Simulation summary

r²SCAN+rVV10 run on Sc-doped wurtzite GaN with Sc on 16.7% of cation sites, (0001) film, in-plane biaxial strain -2%, a single quasi-random Ga40Sc8N48 configuration, best (lowest) unconstrained path found for reversing P in 48 f.u. (remark: not checked against measurements) finished: ΔEsw (switching barrier) = 115.5 meV per formula unit
HSE06 on r²SCAN+rVV10 geometries run on Sc-doped wurtzite AlN with Sc on 50% of cation sites, (0001) film, in-plane biaxial strain -1%, a single quasi-random Al24Sc24N48 configuration, best (lowest) unconstrained path found for reversing P in 48 f.u. (remark: not checked against measurements) finished: ΔEsw (switching barrier) = 47.3 meV per formula unit
HSE06 on r²SCAN+rVV10 geometries run on polar orthorhombic (Pca21) ZrO2 with Te on 12.5% of the cation sites, zero stress, single Zr28Te4O64 SQS, homogeneous polarization switching via the tetragonal phase (remark: not checked against measurements; the tetragonal structure is distorted) finished: ΔEsw (switching barrier) = 96.2 meV per formula unit
HSE06 on r²SCAN+rVV10 geometries run on ZrO2:(Y,Ta) in the polar Pca2₁ phase, on 6.25% and 6.25% of cation sites respectively, biaxially strained (0%) (001) film, single Zr28Y2Ta2O64 SQS, coherent polarization reversal by exchange of the polar and nonpolar spacer layers (remark: not checked against measurements) finished: ΔEsw (switching barrier) = 34.6 meV per formula unit
r2SCAN run on HfO2 in space group Pca2₁ (No. 29), biaxial strain -3% in the (001) film plane, domain-wall-free polarization switching through the t-phase (remark: not checked against measurements) finished: ΔEsw (switching barrier) = 92.5 meV per formula unit, spontaneous polarisation along c, taken as half the switched charge = 62.0 μC/cm²
PBEsol run on polar orthorhombic (Pca21) ZrO2 with Ce on 6.25% of the cation sites, (001) film at -3% biaxial strain, one quasi-random Zr30Ce2O64 cell, uniform polarization reversal with the polar and spacer layers swapping roles (remark: not checked against measurements) finished: ΔEsw (switching barrier) = 30.1 meV per formula unit, energy difference between the reversed and initial states at fixed dopant positions = 0.0 meV per formula unit, spontaneous polarisation along c, taken as half the switched charge = 60.5 μC/cm²
LDA run on polar orthorhombic (Pca21) HfO2 with Sc on 12.5% of the cation sites and compensating vacancies on 3.12% of the O sites, zero pressure, single Hf28Sc4O62 SQS realization, uniform (no nucleation or domain walls) switching via Pbcm with through-plane O displacement past the cations (remark: not checked against measurements) finished: ΔEsw (switching barrier) = 161.2 meV per formula unit, energy difference between the reversed and initial states at fixed dopant positions = 6.6 meV per formula unit, spontaneous polarisation along c, taken as half the switched charge = 69.7 μC/cm²
HSE06 on r²SCAN+rVV10 geometries run on polar orthorhombic (Pca21) Hf0.5Zr0.5O2 with Gd on 6.25% of the cation sites and compensating vacancies on 1.56% of the O sites, (001) thin film, in-plane biaxial strain -3%, one Hf15Zr15Gd2O63 quasirandom supercell, homogeneous ferroelectric switching with the path passing through the tetragonal polymorph (remark: not checked against measurements) finished: ΔEsw (switching barrier) = 47.2 meV per formula unit
PBEsol run on wurtzite GaN with Sc on 33.3% of the cation sites, (0001) film at 0% biaxial strain, one quasi-random Ga32Sc16N48 cell, uniform polarization reversal through the layered hexagonal structure (remark: not checked against measurements) finished: ΔEsw (switching barrier) = 300.1 meV per formula unit, energy difference between the reversed and initial states at fixed dopant positions = 0.5 meV per formula unit
PBEsol run on polar orthorhombic (Pca21) ZrO2 with Ge on 6.25% of the cation sites, (111) thin film, in-plane biaxial strain +2%, one Zr30Ge2O64 quasirandom supercell, homogeneous ferroelectric switching with the path passing through the tetragonal polymorph (remark: not checked against measurements; the polar phase is strongly distorted; the tetragonal structure is distorted) finished: ΔEsw (switching barrier) = 19.8 meV per formula unit, energy difference between the reversed and initial states at fixed dopant positions = 17.9 meV per formula unit, spontaneous polarisation along c, taken as half the switched charge = 37.6 μC/cm²
PBEsol run on polar orthorhombic (Pca21) HfO2 with Sr on 3.12% of the cation sites and compensating vacancies on 1.56% of the O sites, (001) film at +1% biaxial strain, one quasi-random Hf31SrO63 cell, uniform polarization reversal with the polar and spacer layers swapping roles (remark: not checked against measurements) finished: ΔEsw (switching barrier) = 29.7 meV per formula unit, energy difference between the reversed and initial states at fixed dopant positions = 17.0 meV per formula unit, spontaneous polarisation along c, taken as half the switched charge = 46.6 μC/cm²
PBEsol run on polar orthorhombic (Pca21) HfO2 with Si on 3.12% of the cation sites, stress-free, one quasi-random Hf31SiO64 cell, uniform polarization reversal with the polar and spacer layers swapping roles (remark: not checked against measurements; another path to the same state is lower) finished: ΔEsw (switching barrier) = 62.7 meV per formula unit